Task: estimate the LAK result for TiTaSiGe in No. 59 (+2.4% biaxial strain parallel to (100)).
Answer: DOS near EF (about ±0.2 eV) 0.401 states/eV per atom

Q: What does DFT-PBE give for CsTaTe3 in No. 194?
A: The DOS near EF (about ±0.2 eV) is 0.375 states/eV per atom.